Computed values

MoN (space group #194), neutral missing Mo atom (v_Mo) (site 2 of 2), simulation box of 32 atoms by DFT-LDA => mean outward relaxation of the nearest neighbours around the defect 0.008 Å, maximum host-atom displacement 0.091 Å
WMo3S8 (space group Pmm2), neutral Mo vacancy (site 1 of 3), 24-atom cell by PBE+D3(BJ) => mean outward relaxation of the nearest neighbours around the defect -0.017 Å, maximum host-atom displacement 0.029 Å
M'-type TaYO4, neutral Ta antisite on the Y site (Ta_Y), simulation box of 24 atoms by DFT (PBE) => mean outward relaxation of the nearest neighbours around the defect -0.046 Å, maximum host-atom displacement 0.342 Å
ZrSnS4 (space group Pc), neutral S-on-Sn antisite, 24-atom cell by DFT (r2SCAN) => mean outward relaxation of the nearest neighbours around the defect 0.012 Å, maximum host-atom displacement 0.322 Å
Li2TaNbO6 (space group R3), neutral Nb vacancy, 40-atom cell by DFT-LDA => mean outward relaxation of the nearest neighbours around the defect 0.259 Å, maximum host-atom displacement 0.603 Å
NiSb2 (space group #58), neutral missing Ni atom (v_Ni), simulation box of 24 atoms by DFT (r2SCAN) => mean outward relaxation of the nearest neighbours around the defect -0.020 Å, maximum host-atom displacement 0.058 Å
TiBaO3 (space group #6), neutral missing Ti atom (v_Ti), simulation box of 30 atoms by DFT (PBEsol) => mean outward relaxation of the nearest neighbours around the defect 0.181 Å, maximum host-atom displacement 0.274 Å
Rh2P (space group Fm-3m), neutral Rh-on-P antisite, 24-atom cell by DFT (PBE) => mean outward relaxation of the nearest neighbours around the defect 0.110 Å, maximum host-atom displacement 0.110 Å
ZnCuO2 (space group #51), neutral missing Zn atom (v_Zn), simulation box of 32 atoms by DFT (PBEsol) => mean outward relaxation of the nearest neighbours around the defect 0.129 Å, maximum host-atom displacement 0.366 Å
Bi2MnSe2Te2 (space group #1), neutral Mn antisite on the Bi site (Mn_Bi) (site 2 of 2), simulation box of 28 atoms by rVV10 => mean outward relaxation of the nearest neighbours around the defect -0.107 Å, maximum host-atom displacement 0.591 Å
rock-salt AlAs, neutral missing As atom (v_As), simulation box of 54 atoms by DFT (r2SCAN) => mean outward relaxation of the nearest neighbours around the defect 0.234 Å, maximum host-atom displacement 0.234 Å
MgCdZn2O4 (space group Pm), neutral Mg vacancy, 32-atom cell by DFT (PBEsol) => mean outward relaxation of the nearest neighbours around the defect 0.440 Å, maximum host-atom displacement 0.964 Å
Ga2Al3P5 (space group Imm2), neutral P-on-Ga antisite, 30-atom cell by DFT (PBEsol) => mean outward relaxation of the nearest neighbours around the defect 0.025 Å, maximum host-atom displacement 0.034 Å
Sn3Pb3S3Te2Se (space group #8), neutral missing S atom (v_S) (site 2 of 2), simulation box of 36 atoms by DFT (PBEsol) => mean outward relaxation of the nearest neighbours around the defect -0.078 Å, maximum host-atom displacement 0.270 Å
Zr2AlN (space group P63/mmc), neutral Zr vacancy, 32-atom cell by DFT (PBE) => mean outward relaxation of the nearest neighbours around the defect 0.107 Å, maximum host-atom displacement 0.121 Å
HfSiC2 (space group #156), neutral C antisite on the Si site (C_Si) (site 2 of 3), simulation box of 36 atoms by DFT (PBE) => mean outward relaxation of the nearest neighbours around the defect -0.223 Å, maximum host-atom displacement 0.290 Å
HgCd5S6 (space group #156), neutral missing S atom (v_S) (site 1 of 6), simulation box of 36 atoms by DFT (PBEsol) => mean outward relaxation of the nearest neighbours around the defect -0.418 Å, maximum host-atom displacement 0.686 Å
Li4TiO4 (space group Cmcm), neutral Ti vacancy, 36-atom cell by DFT (PBE) => mean outward relaxation of the nearest neighbours around the defect 0.344 Å, maximum host-atom displacement 0.410 Å
half-Heusler FeNbSb, neutral Sb antisite on the Nb site (Sb_Nb), simulation box of 24 atoms by DFT (r2SCAN) => mean outward relaxation of the nearest neighbours around the defect 0.021 Å, maximum host-atom displacement 0.045 Å
zinc-blende GaP (space group F-43m), neutral P vacancy, 32-atom cell by DFT (PBE) => mean outward relaxation of the nearest neighbours around the defect -0.162 Å, maximum host-atom displacement 0.162 Å
ordered Hf0.5Zr0.5O2 (space group #7), neutral missing Zr atom (v_Zr), simulation box of 24 atoms by DFT (PBE) => mean outward relaxation of the nearest neighbours around the defect 0.211 Å, maximum host-atom displacement 0.324 Å
W3TaGeSi7 (space group #8), neutral missing Si atom (v_Si) (site 6 of 7), simulation box of 36 atoms by DFT (PBE) => mean outward relaxation of the nearest neighbours around the defect 0.000 Å, maximum host-atom displacement 0.094 Å
Ag (space group #225), neutral single vacancy (v_Ag), simulation box of 27 atoms by DFT (PBE) => mean outward relaxation of the nearest neighbours around the defect -0.033 Å, maximum host-atom displacement 0.033 Å
GeSi5 (space group #164), neutral Ge antisite on the Si site (Ge_Si) (site 1 of 5), simulation box of 48 atoms by DFT (PBE) => mean outward relaxation of the nearest neighbours around the defect 0.038 Å, maximum host-atom displacement 0.046 Å